According to DFT-HSE06, the (10-10) surface of PtAg5 (space group P-62m) (4.3 Å film) has a theoretical electronic band gap of 0.00 eV.